| Formula | Space group | Case | Theory | Result |
|---|---|---|---|---|
| ZnFe4W | #216 | - | PBEsol+DMFT | maximum PM-phase persistent d-shell moment 0.926 Bohr magnetons; largest instantaneous d-shell moment m_inst 1.983 Bohr magnetons |
| Li3LaNb4O12 | Im-3 | - | PBEsol+DMFT | maximum PM-phase persistent d-shell moment 0.126 Bohr magnetons; largest instantaneous d-shell moment m_inst 1.415 Bohr magnetons |
| CuCo(10-11) slab | #166 | thickness t = 6.4 Å | PBEsol+DMFT | maximum PM-phase persistent d-shell moment 1.012 Bohr magnetons; largest instantaneous d-shell moment m_inst 1.675 Bohr magnetons; QP mass enhancement 2.568 |
| MoFeLiO4Cl | #11 | - | PBEsol+DMFT | maximum PM-phase persistent d-shell moment 3.808 Bohr magnetons; largest instantaneous d-shell moment m_inst 3.839 Bohr magnetons |
| InCo2FeN | #123 | O replacing N, site fraction 1/6 | PBEsol+DMFT | maximum PM-phase persistent d-shell moment 1.750 Bohr magnetons; largest instantaneous d-shell moment m_inst 2.269 Bohr magnetons |
| Ti8CN4 | #166 | neutral vacant Ti site (4-fold site), periodic cell with 26 atoms | PBEsol+DMFT | maximum PM-phase persistent d-shell moment 0.155 Bohr magnetons; largest instantaneous d-shell moment m_inst 1.560 Bohr magnetons |
| NbO | Pm-3m | - | PBEsol+DMFT | maximum PM-phase persistent d-shell moment 0.099 Bohr magnetons; largest instantaneous d-shell moment m_inst 1.581 Bohr magnetons |
| Bi2NiO6 | #136 | Cl replacing O (next to 1 Ni), site fraction 1/24 | PBEsol+DMFT | maximum PM-phase persistent d-shell moment 1.809 Bohr magnetons; largest instantaneous d-shell moment m_inst 1.874 Bohr magnetons |
| NiCoFeB3 | #8 | Li replacing Ni (site 2 of 2), site fraction 1/6 | PBEsol+DMFT | maximum PM-phase persistent d-shell moment 0.840 Bohr magnetons; largest instantaneous d-shell moment m_inst 1.855 Bohr magnetons |
| Ga5IrTi | #123 | - | PBEsol+DMFT | maximum PM-phase persistent d-shell moment 0.219 Bohr magnetons; largest instantaneous d-shell moment m_inst 1.655 Bohr magnetons |
| NbPbO3 | #221 | - | PBEsol+DMFT | maximum PM-phase persistent d-shell moment 0.171 Bohr magnetons; largest instantaneous d-shell moment m_inst 1.487 Bohr magnetons |
| NbCrCN | #160 | neutral Cr antisite on the Nb site, periodic cell with 28 atoms | PBEsol+DMFT | maximum PM-phase persistent d-shell moment 2.542 Bohr magnetons; largest instantaneous d-shell moment m_inst 2.919 Bohr magnetons |
| Al7Ti | #225 | neutral vacant Ti site, periodic cell with 32 atoms | PBEsol+DMFT | maximum PM-phase persistent d-shell moment 0.191 Bohr magnetons; largest instantaneous d-shell moment m_inst 1.692 Bohr magnetons |
| AuMn2N | #166 | - | PBEsol+DMFT | maximum PM-phase persistent d-shell moment 2.744 Bohr magnetons; largest instantaneous d-shell moment m_inst 3.151 Bohr magnetons |
| Pd5Fe2 | #15 | - | PBEsol+DMFT | maximum PM-phase persistent d-shell moment 2.940 Bohr magnetons; largest instantaneous d-shell moment m_inst 3.055 Bohr magnetons |
| MnGaIn | Amm2 | - | PBEsol+DMFT | maximum PM-phase persistent d-shell moment 1.820 Bohr magnetons; largest instantaneous d-shell moment m_inst 2.579 Bohr magnetons; QP mass enhancement 4.160 |
| CrScNa2O4 | #10 | Sn replacing Cr, site fraction 1/4 | PBEsol+DMFT | maximum PM-phase persistent d-shell moment 2.929 Bohr magnetons; largest instantaneous d-shell moment m_inst 3.060 Bohr magnetons |
| W2Ta2Se7Te | #6 | Fe replacing Ta (next to 5 Se and 1 Te), site fraction 1/4 | PBEsol+DMFT | maximum PM-phase persistent d-shell moment 0.860 Bohr magnetons; largest instantaneous d-shell moment m_inst 2.014 Bohr magnetons |
| L21 GaCo2Fe | - | - | PBEsol+DMFT | maximum PM-phase persistent d-shell moment 2.601 Bohr magnetons; largest instantaneous d-shell moment m_inst 2.803 Bohr magnetons |
| BiSnTi4N2 | #187 | neutral vacant Ti site (site 1 of 2), periodic cell with 32 atoms | PBEsol+DMFT | maximum PM-phase persistent d-shell moment 0.206 Bohr magnetons; largest instantaneous d-shell moment m_inst 1.580 Bohr magnetons |
| Ni4Pd4Rh(1 0 0) slab | #139 | thickness t = 7.9 Å | PBEsol+DMFT | maximum PM-phase persistent d-shell moment 0.606 Bohr magnetons; largest instantaneous d-shell moment m_inst 1.266 Bohr magnetons; QP mass enhancement 2.170 |
| Ni2SiO4 | #227 | Mg replacing Ni, site fraction 1/8 | PBEsol+DMFT | maximum PM-phase persistent d-shell moment 1.877 Bohr magnetons; largest instantaneous d-shell moment m_inst 1.909 Bohr magnetons |
| IrRuO4 | #65 | neutral vacant Ir site, periodic cell with 24 atoms | PBEsol+DMFT | maximum PM-phase persistent d-shell moment 0.580 Bohr magnetons; largest instantaneous d-shell moment m_inst 1.705 Bohr magnetons |
| Ni3IrSi2 | #26 | Fe replacing Ni (next to 8 Ni and 5 Si), site fraction 1/12 | PBEsol+DMFT | maximum PM-phase persistent d-shell moment 1.601 Bohr magnetons; largest instantaneous d-shell moment m_inst 2.150 Bohr magnetons |
| L12 Fe3Ge | - | As replacing Ge, site fraction 1/8 | PBEsol+DMFT | maximum PM-phase persistent d-shell moment 1.792 Bohr magnetons; largest instantaneous d-shell moment m_inst 2.328 Bohr magnetons |
| Co4Fe2CGe2(1 0 1) slab | #139 | thickness t = 8.3 Å | PBEsol+DMFT | maximum PM-phase persistent d-shell moment 1.841 Bohr magnetons; largest instantaneous d-shell moment m_inst 2.325 Bohr magnetons; QP mass enhancement 2.724 |
| CoPdNi3 | R3m | - | PBEsol+DMFT | maximum PM-phase persistent d-shell moment 1.295 Bohr magnetons; largest instantaneous d-shell moment m_inst 1.785 Bohr magnetons; QP mass enhancement 2.783 |
| Ni2Si | Pmmn | (010) surface, 3.8 Å film | PBEsol+DMFT | maximum PM-phase persistent d-shell moment 0.169 Bohr magnetons; largest instantaneous d-shell moment m_inst 0.985 Bohr magnetons; QP mass enhancement 1.475 |
| CuNiCoSi | #216 | neutral Si antisite on the Ni site, periodic cell with 32 atoms | PBEsol+DMFT | maximum PM-phase persistent d-shell moment 0.342 Bohr magnetons; largest instantaneous d-shell moment m_inst 1.396 Bohr magnetons |
| FeCr2(0 0 1) slab | #69 | thickness t = 11.9 Å | PBEsol+DMFT | maximum PM-phase persistent d-shell moment 1.485 Bohr magnetons; largest instantaneous d-shell moment m_inst 2.489 Bohr magnetons |
| GaCr2C MAX phase | #194 | - | PBEsol+DMFT | maximum PM-phase persistent d-shell moment 0.360 Bohr magnetons; largest instantaneous d-shell moment m_inst 1.936 Bohr magnetons |
| InAgAu2Co | #156 | Ru replacing Co, site fraction 1/6 | PBEsol+DMFT | maximum PM-phase persistent d-shell moment 1.073 Bohr magnetons; largest instantaneous d-shell moment m_inst 1.644 Bohr magnetons |